Calculations on a Cu–Si defect pair (Cuᵢ–Si_Hf) in monoclinic hafnium(IV) oxide (charge 0, spin 1/2, about C1 symmetry, nucleus: O with 1 Si at 1.64 Å and 2 Hf at 2.08 to 2.19 Å, 3.1 Å from the atom with the most spin) with r2SCAN on HSE06 geometries yield a quadrupole coupling eQVzz/h of ¹⁷O of -2.59 MHz and a net spin on the atom (in its Voronoi cell) of 0.033 electrons. With r2SCAN on HSE06 geometries, we obtain for C on O's site next to interstitial Cu in alpha-Al2O3 (R-3c) (charge 0, spin 1/2, about C1 symmetry, nucleus: O with 4 Al at 1.88 to 2.12 Å and 1 Cu at 2.06 Å, 2.06 Å from the atom with the most spin) a quadrupole coupling eQVzz/h of ¹⁷O of 1.39 MHz and a net spin on the atom (in its Voronoi cell) of 0.045 electrons. Calculations on Sc on Mg's site next to Sc on Mg's site in MgO (Fm-3m) (charge 0, spin 1, about D2h symmetry, nucleus: O with 6 Mg at 2.08 to 2.11 Å, 4.67 Å from the atom with the most spin, mean of 4 alike) with r2SCAN on HSE06 geometries yield a quadrupole coupling eQVzz/h of ¹⁷O of 0.16 MHz and a net spin on the atom (in its Voronoi cell) of 0.001 electrons. With r2SCAN on HSE06 geometries, we obtain for a Sc–C defect pair (ScZr–CO) in monoclinic zirconium(IV) oxide (charge 0, spin 1/2, on the O site with 3 Zr at a mean 2.09 Å, about C1 symmetry, nucleus: O with 3 Zr at 2.15 to 2.25 Å and 1 Sc at 2.21 Å, 2.66 Å from the atom with the most spin) (remark: this charge is never the stable one) a quadrupole coupling eQVzz/h of ¹⁷O of 0.78 MHz and a net spin on the atom (in its Voronoi cell) of 0.043 electrons. Calculations on a vacancy–Ti defect pair (VHf–TiHf) in zircon-type hafnium(IV) silicate (charge -1, spin 1/2, about C1 symmetry, nucleus: O with 1 Si at 1.63 Å and 2 Hf at 2.11 to 2.33 Å, 2.69 Å from the atom with the most spin) with r2SCAN on HSE06 geometries (remark: this charge is never the stable one) yield a quadrupole coupling eQVzz/h of ¹⁷O of 2.83 MHz and a net spin on the atom (in its Voronoi cell) of 0.049 electrons.